Calculated properties

r²SCAN+rVV10 run on C4H5O3F3 (space group P-1, No. 2) finished: 2p-projected electron count per C site in the occupied bands = 2.2, centroid of the occupied C 2p PDOS (E_VBM = 0) = -5.11 eV, 1s-projected electron count per H site in the occupied bands = 0.6, centroid of the occupied H 1s PDOS (E_VBM = 0) = -5.26 eV, 2p-projected electron count per O site in the occupied bands = 4.7, centroid of the occupied O 2p PDOS (E_VBM = 0) = -3.45 eV
HSE06 run on NaSb5O8 (space group P-1, No. 2) finished: calculated E_gap = 3.64 eV
r²SCAN run on Ga4IrRh3Y2 (space group P-4m2, No. 115) finished: heat of formation = -0.86 eV per atom
r²SCAN run on ordered TiNiCuIn0.5Al0.5 (space group P-4m2, No. 115) finished: interband part of Im ε(ω) at a photon energy of 0.5 eV = 23, interband part of Im ε(ω) at a photon energy of 0.75 eV = 38, interband part of Im ε(ω) at a photon energy of 1 eV = 45, interband part of Im ε(ω) at a photon energy of 1.25 eV = 29, interband part of Im ε(ω) at a photon energy of 1.5 eV = 18, interband part of Im ε(ω) at a photon energy of 2 eV = 14
r²SCAN run on Pt3TaY2Si4 (space group P-4m2, No. 115) finished: R at λ = 450 nm = 47 %, R at λ = 550 nm = 50 %, R at λ = 633 nm = 54 %, R at λ = 650 nm = 54 %
r²SCAN run on Bi2MgSc6 (space group P-62m, No. 189) finished: cell volume per atom = 24.6 A^3/atom
r²SCAN run on Ga2Rh3Ni (space group P-3m1, No. 164) finished: heat of formation = -0.54 eV per atom
r²SCAN run on Al2SrGeO6 (space group C2/c, No. 15) finished: effective mass m_n* for electrons 7° away from [101] = 0.43 m_e, electron effective mass along b = 0.46 m_e, electron effective mass m_e* at 21° from c = 0.47 m_e
r²SCAN run on Pd4MgY (space group F-43m, No. 216) finished: 4d-projected electron count per Y site in the occupied bands = 2.1, mean energy of the filled yttrium 4d states measured from the Fermi level = -2.43 eV, 4d-projected electron count per Pd site in the occupied bands = 9.4, mean energy of the filled palladium 4d states measured from the Fermi level = -2.95 eV
r²SCAN run on GaCaN (space group P4/nmm, No. 129) finished: average QTAIM atomic volume of Ca = 12.3 Å3, average QTAIM atomic volume of Ga = 18.0 Å3, average QTAIM atomic volume of N = 17.3 Å3
HSE06 run on NASICON-type sodium zirconium arsenate finished: calculated E_gap = 5.98 eV
GW (G0W0@r²SCAN) run on MgP2O6 (space group C2/c) finished: calculated minimum direct energy gap = 9.83 eV, spectral weight of the quasiparticle peak at the VBM = 0.82, QP renormalization factor Z_CBM = 0.87
r²SCAN run on Zn4PdMg5 (space group P4/mmm, No. 123) finished: small-sphere absorption in water over the 400–700 nm range = 10 μm²/μm³, small-sphere absorption in water over the 700–1350 nm range = 1.3 μm²/μm³
r²SCAN run on Cu2VO7P (space group Cm, No. 8) finished: valence-band separation E_v1 − E_v2 within the VBM spin channel = 0.04 eV
r²SCAN run on Ir3La2Si5 (space group Ibam, No. 72) finished: L* = 70, color coordinate a* = 2, CIELAB b* (+ yellow, − blue) = -2, CIELAB chroma C* = 3
r²SCAN run on ZnPt3La2P4 (space group P-4m2, No. 115) finished: electronic density of states at the Fermi level N(E_F) = 0.21 per eV per atom
r²SCAN run on Ir2CeP2 (space group P4/nmm, No. 129) finished: resistivity–mean free path product along the worst axis = 47.6 ×10⁻¹⁶ Ω m²
r²SCAN run on RhZnCuF6 (space group P42nm, No. 102) finished: 2p-projected electron count per F site in the occupied bands = 5.7, centroid of the occupied F 2p PDOS (E_VBM = 0) = -6.45 eV
r²SCAN shifted to the HSE06 gap run on Rb2Cu2CrS4 (space group P42/mcm) finished: long-wavelength limit of the optical refractive index n_∞ = 2.43, high-frequency dielectric constant ε_∞ = 5.90, RI at 589 nm = 2.41, optical anisotropy Δn in the long-wavelength limit = 0.307, birefringence Δn at 589 nm = 0.580, photon energy at which the direct absorption coefficient reaches 1 μm⁻¹ = 1.70 eV
r²SCAN run on Zn3Au9Ba (space group C2/m, No. 12) finished: electronic density of states at the Fermi level N(E_F) = 0.28 per eV per atom
r²SCAN run on YbCd2 (space group P63/mmc) finished: plasma frequency = 3.63 eV, rms electron group velocity at E_F = 4.30 ×10⁵ m/s, ρ·λ = 17.4 ×10⁻¹⁶ Ω m², smallest principal plasma frequency = 3.33 eV, max. plasma freq. = 3.77 eV, ρ_0λ along the best axis = 16.4 ×10⁻¹⁶ Ω m²
r²SCAN+rVV10 run on Cs3AsO3S (space group P21/m) finished: electron band mass = 0.46 m_e
r²SCAN run on Ti2Ni-type PdMg2 finished: small-sphere absorption in water over the 400–700 nm range = 22 μm²/μm³, small-sphere absorption in water over the 700–1350 nm range = 3.1 μm²/μm³
r²SCAN run on ScAgS2 (space group C2/m, No. 12) finished: elastic constant C46 = 0.6 GPa